Computed values

Compound, Symmetry, Functional, Remark, Result
AuBa2As, Fm-3m, r2SCAN meta-GGA, with spin-orbit coupling, decomposition energy (negative if stable) 36 meV per atom
W2ZrB6, R-3m, r2SCAN meta-GGA, with spin-orbit coupling, decomposition energy (negative if stable) 46 meV per atom
ScZr3N5, P-1, r2SCAN meta-GGA, -, decomposition energy (negative if stable) 15 meV per atom
Zr3Os3Si2B, P-62m, r2SCAN meta-GGA, with spin-orbit coupling, decomposition energy (negative if stable) 45 meV per atom
Sn7Tl5LiCs6, Cm, r2SCAN meta-GGA, -, decomposition energy (negative if stable) 22 meV per atom
Sb4As2Te3, P3m1, r²SCAN+rVV10, -, decomposition energy (negative if stable) 59 meV per atom; E_coh 2.77 eV per atom
PdRh2Si3, P2_1/c, r2SCAN meta-GGA, -, decomposition energy (negative if stable) -9 meV per atom; E_coh 5.59 eV per atom; electronic density of states at the Fermi level N(E_F) 0.17 per eV per atom
ordered Ba0.5Sr0.5HfN2, P2_1/m, r2SCAN meta-GGA, -, decomposition energy (negative if stable) 1 meV per atom
IrOs4ReSc2B2, P4/mbm, r2SCAN meta-GGA, with spin-orbit coupling, decomposition energy (negative if stable) 46 meV per atom
Zr6Si, Fmmm, r2SCAN meta-GGA, -, decomposition energy (negative if stable) 34 meV per atom; E_coh 5.86 eV per atom
FeHg2AgTe4, I-42m, r²SCAN+rVV10, -, decomposition energy (negative if stable) 51 meV per atom
ScNiBeO4, Pnma, r²SCAN+U, -, decomposition energy (negative if stable) 35 meV per atom
YGe3N3, P1, r2SCAN meta-GGA, -, decomposition energy (negative if stable) 108 meV per atom
Ag3Sc2Ge3, Amm2, r2SCAN meta-GGA, -, decomposition energy (negative if stable) 35 meV per atom; electronic density of states at the Fermi level N(E_F) 0.37 per eV per atom
FeMnF5, C2/c, r²SCAN+U, -, decomposition energy (negative if stable) 30 meV per atom
Ga3MnO6, P-1, r²SCAN+U, -, decomposition energy (negative if stable) 12 meV per atom
AlInNi2O5, C2/m, r²SCAN+U, -, decomposition energy (negative if stable) 50 meV per atom
MnPt4Ag, P4/mmm, r2SCAN meta-GGA, with spin-orbit coupling, decomposition energy (negative if stable) 41 meV per atom
AlNi6Si, P4/mmm, r2SCAN meta-GGA, -, decomposition energy (negative if stable) 3 meV per atom; electronic density of states at the Fermi level N(E_F) 0.65 per eV per atom
In3Lu2P5, P3m1, r²SCAN+rVV10, -, decomposition energy (negative if stable) 45 meV per atom
Al16CrTi15, P4/mmm, r2SCAN meta-GGA, -, decomposition energy (negative if stable) 13 meV per atom; electronic density of states at the Fermi level N(E_F) 0.58 per eV per atom
ReSi18N30H11, P1, r2SCAN meta-GGA, -, decomposition energy (negative if stable) 77 meV per atom
HfNiBeS4, P3m1, r²SCAN+rVV10, -, decomposition energy (negative if stable) 40 meV per atom; E_coh 5.20 eV per atom; electronic density of states at the Fermi level N(E_F) 0.09 per eV per atom
GaCoMn, I-4m2, r2SCAN meta-GGA, -, decomposition energy (negative if stable) 308 meV per atom; electronic density of states at the Fermi level N(E_F) 0.34 per eV per atom
MoBiO4, Cmcm, r²SCAN+rVV10, -, decomposition energy (negative if stable) 14 meV per atom; electronic density of states at the Fermi level N(E_F) 0.19 per eV per atom
NbTi3As5, Cm, r²SCAN+rVV10, -, decomposition energy (negative if stable) 109 meV per atom
HfTa2Sn3, Fmmm, r2SCAN meta-GGA, -, decomposition energy (negative if stable) -15 meV per atom; electronic density of states at the Fermi level N(E_F) 0.20 per eV per atom
SnBe2Ag2S5, P1, r²SCAN+rVV10, -, decomposition energy (negative if stable) 49 meV per atom
InCr2Ti, P4/nmm, r2SCAN meta-GGA, -, decomposition energy (negative if stable) 134 meV per atom; electronic density of states at the Fermi level N(E_F) 0.49 per eV per atom
MnScThO5, Pc, r²SCAN+U, -, decomposition energy (negative if stable) 72 meV per atom
ZrMo2O7, P21/c, r²SCAN+rVV10, -, decomposition energy (negative if stable) 34 meV per atom
PtFeSi2, P2_1/c, r2SCAN meta-GGA, -, decomposition energy (negative if stable) 33 meV per atom; electronic density of states at the Fermi level N(E_F) 0.07 per eV per atom